Calculated properties

[r²SCAN+rVV10] bare (010) surface of β-Ga₂O₃, top Ga atom (originally bonded to 3 O) carrying 3 dmae (the surface has 3 H on its O atoms; dmae = 2-dimethylaminoethoxide), periodic surface cell, 1.37 nm² in area (remark: a state may be metastable; crowded by its periodic images; the surface is metastable, as it has a lower form): atomic charge of Ga from Bader analysis = 1.99 e, summed ligand Bader charge = -1.83 e, outward displacement Δz of the gallium atom = 0.42 Å, smallest bond length linking the gallium atom to the surface = 1.83 Å, Nb(Ga–surface), remaining = 2